DFT results

Formula & Symmetry & System & Theory & ⟨d(B–O)⟩ over 3 O neighbors of the defect B [Å] \\
\hline
hafnium(IV) silicate (HfSiO$_4$) & #141 & B–vacancy defect pair (BSi–VO), charge 0, Cs symmetry & RPBE at r²SCAN's lattice & 1.399 \\